Simulation summary

O5 Se2 Ti2 Y2 (I4/mmm) | r2SCAN meta-GGA | frequency of the most intense IR-active phonon 858 cm-1 | I$_{IR}$ of the strongest band 6178 km/mol | total intensity of the IR-active modes 22154 km/mol | frequency of the highest polar LO mode 1015 cm-1
O7 Tl4 V2 (P$\bar{3}$m1) | r2SCAN meta-GGA | frequency of the most intense IR-active phonon 804 cm-1 | I$_{IR}$ of the strongest band 7737 km/mol | total intensity of the IR-active modes 12064 km/mol | frequency of the highest polar LO mode 902 cm-1
C1 Si1 (P3m1) | r2SCAN meta-GGA | frequency of the most intense IR-active phonon 800 cm-1 | I$_{IR}$ of the strongest band 1668 km/mol | total intensity of the IR-active modes 2590 km/mol | frequency of the highest polar LO mode 979 cm-1 [experimental value: C1 Si1 (cubic, F-43m): zone-centre LO phonon = 972 cm⁻¹]
Ag1 Al1 S2 (P3m1) | r2SCAN meta-GGA | frequency of the most intense IR-active phonon 318 cm-1 | I$_{IR}$ of the strongest band 1262 km/mol | total intensity of the IR-active modes 2056 km/mol | frequency of the highest polar LO mode 482 cm-1
Ba4 S1 Se3 (Pmmm) | r2SCAN+rVV10 and r2SCAN | frequency of the most intense IR-active phonon 119 cm-1 | I$_{IR}$ of the strongest band 432 km/mol | total intensity of the IR-active modes 1884 km/mol | frequency of the highest polar LO mode 217 cm-1
Sr3La4O9 (R3) | r2SCAN meta-GGA | frequency of the most intense IR-active phonon 285 cm-1 | I$_{IR}$ of the strongest band 3876 km/mol | total intensity of the IR-active modes 13709 km/mol | frequency of the highest polar LO mode 598 cm-1
huntite-type YGa$_3$(BO$_3$)$_4$ | r2SCAN meta-GGA | frequency of the most intense IR-active phonon 1247 cm-1 | I$_{IR}$ of the strongest band 7105 km/mol | total intensity of the IR-active modes 17400 km/mol | frequency of the highest polar LO mode 1442 cm-1
Ba2ZnO3 (C2/c) | r2SCAN meta-GGA | frequency of the most intense IR-active phonon 251 cm-1 | I$_{IR}$ of the strongest band 679 km/mol | total intensity of the IR-active modes 3718 km/mol | frequency of the highest polar LO mode 613 cm-1
FeSi-type OsSi | r2SCAN meta-GGA | frequency of the most intense IR-active phonon 306 cm-1 | I$_{IR}$ of the strongest band 1248 km/mol | total intensity of the IR-active modes 2180 km/mol | frequency of the highest polar LO mode 506 cm-1
Ba1 Nb2 O4 (Pbcm) | r2SCAN meta-GGA | frequency of the most intense IR-active phonon 621 cm-1 | I$_{IR}$ of the strongest band 729 km/mol | total intensity of the IR-active modes 2989 km/mol | frequency of the highest polar LO mode 680 cm-1
Ba2SiSe4 (P21/m) | r2SCAN+rVV10 and r2SCAN | frequency of the most intense IR-active phonon 418 cm-1 | I$_{IR}$ of the strongest band 344 km/mol | total intensity of the IR-active modes 1495 km/mol | frequency of the highest polar LO mode 451 cm-1
In1 Se3 Y1 (P3m1) | r2SCAN+rVV10 and r2SCAN | frequency of the most intense IR-active phonon 176 cm-1 | I$_{IR}$ of the strongest band 739 km/mol | total intensity of the IR-active modes 1162 km/mol | frequency of the highest polar LO mode 266 cm-1
Cr1 O5 Se1 (P$\bar{1}$) | r2SCAN and PBEsol+U | frequency of the most intense IR-active phonon 647 cm-1 | I$_{IR}$ of the strongest band 1874 km/mol | total intensity of the IR-active modes 7272 km/mol | frequency of the highest polar LO mode 937 cm-1
In1 N3 Sr3 (P6$_3$/m) | r2SCAN meta-GGA | frequency of the most intense IR-active phonon 289 cm-1 | I$_{IR}$ of the strongest band 2723 km/mol | total intensity of the IR-active modes 5990 km/mol | frequency of the highest polar LO mode 569 cm-1
Mg3 N4 Sr1 Ti1 (Cm) | r2SCAN meta-GGA | frequency of the most intense IR-active phonon 536 cm-1 | I$_{IR}$ of the strongest band 2445 km/mol | total intensity of the IR-active modes 9391 km/mol | frequency of the highest polar LO mode 800 cm-1
tetradymite-type Bi2Te2Se (R-3m) | r2SCAN+rVV10 and r2SCAN | frequency of the most intense IR-active phonon 73 cm-1 | I$_{IR}$ of the strongest band 2060 km/mol | total intensity of the IR-active modes 2331 km/mol | frequency of the highest polar LO mode 158 cm-1
Ca1 Lu2 O4 (Cmcm) | r2SCAN meta-GGA | frequency of the most intense IR-active phonon 275 cm-1 | I$_{IR}$ of the strongest band 1972 km/mol | total intensity of the IR-active modes 5497 km/mol | frequency of the highest polar LO mode 628 cm-1
ScAlN2 (Pmc21) | r2SCAN meta-GGA | frequency of the most intense IR-active phonon 596 cm-1 | I$_{IR}$ of the strongest band 1117 km/mol | total intensity of the IR-active modes 5027 km/mol | frequency of the highest polar LO mode 862 cm-1
La2 Ni2 O5 (C2/c) | PBEsol+U | frequency of the most intense IR-active phonon 582 cm-1 | I$_{IR}$ of the strongest band 671 km/mol | total intensity of the IR-active modes 6354 km/mol | frequency of the highest polar LO mode 701 cm-1
Al2 Ca1 P4 Sr2 (C2/m) | r2SCAN meta-GGA | frequency of the most intense IR-active phonon 319 cm-1 | I$_{IR}$ of the strongest band 1049 km/mol | total intensity of the IR-active modes 5132 km/mol | frequency of the highest polar LO mode 477 cm-1
tsumgallite (GaO(OH)) | r2SCAN meta-GGA | frequency of the most intense IR-active phonon 3104 cm-1 | I$_{IR}$ of the strongest band 1941 km/mol | total intensity of the IR-active modes 4342 km/mol | frequency of the highest polar LO mode 3243 cm-1
PdSO4 (C2/c) | r2SCAN meta-GGA | frequency of the most intense IR-active phonon 1025 cm-1 | I$_{IR}$ of the strongest band 1678 km/mol | total intensity of the IR-active modes 4966 km/mol | frequency of the highest polar LO mode 1154 cm-1
PrY3S6 (P21/m) | r2SCAN meta-GGA | frequency of the most intense IR-active phonon 193 cm-1 | I$_{IR}$ of the strongest band 1014 km/mol | total intensity of the IR-active modes 5537 km/mol | frequency of the highest polar LO mode 362 cm-1
Si1 Te4 Zr1 (Cmc2$_1$) | r2SCAN+rVV10 and r2SCAN | frequency of the most intense IR-active phonon 259 cm-1 | I$_{IR}$ of the strongest band 330 km/mol | total intensity of the IR-active modes 964 km/mol | frequency of the highest polar LO mode 351 cm-1
CsBrF6 (R-3) | r2SCAN meta-GGA | frequency of the most intense IR-active phonon 484 cm-1 | I$_{IR}$ of the strongest band 1459 km/mol | total intensity of the IR-active modes 2435 km/mol | frequency of the highest polar LO mode 589 cm-1
Ho3 La1 S6 (P2$_1$/m) | r2SCAN meta-GGA | frequency of the most intense IR-active phonon 183 cm-1 | I$_{IR}$ of the strongest band 1384 km/mol | total intensity of the IR-active modes 5000 km/mol | frequency of the highest polar LO mode 347 cm-1
Ga1 In1 O4 Zn1 (Cmcm) | r2SCAN meta-GGA | frequency of the most intense IR-active phonon 410 cm-1 | I$_{IR}$ of the strongest band 972 km/mol | total intensity of the IR-active modes 4181 km/mol | frequency of the highest polar LO mode 746 cm-1
hexagonal Y2O2S (P-3m1) | r2SCAN meta-GGA | frequency of the most intense IR-active phonon 374 cm-1 | I$_{IR}$ of the strongest band 1997 km/mol | total intensity of the IR-active modes 3918 km/mol | frequency of the highest polar LO mode 570 cm-1
Ba2 Co1 O6 Sb1 (I4/mmm) | r2SCAN+U and HSE06 | frequency of the most intense IR-active phonon 241 cm-1 | I$_{IR}$ of the strongest band 3136 km/mol | total intensity of the IR-active modes 10740 km/mol | frequency of the highest polar LO mode 723 cm-1
thortveitite (Sc$_2$Si$_2$O$_7$) (C2/m) | r2SCAN meta-GGA | frequency of the most intense IR-active phonon 892 cm-1 | I$_{IR}$ of the strongest band 2243 km/mol | total intensity of the IR-active modes 10855 km/mol | frequency of the highest polar LO mode 1226 cm-1
Nb1 O6 Ta1 V2 (R3) | r2SCAN+U and HSE06 | frequency of the most intense IR-active phonon 461 cm-1 | I$_{IR}$ of the strongest band 2189 km/mol | total intensity of the IR-active modes 9780 km/mol | frequency of the highest polar LO mode 677 cm-1
rutile MgF$_2$ | r2SCAN meta-GGA | frequency of the most intense IR-active phonon 461 cm-1 | I$_{IR}$ of the strongest band 324 km/mol | total intensity of the IR-active modes 804 km/mol | frequency of the highest polar LO mode 623 cm-1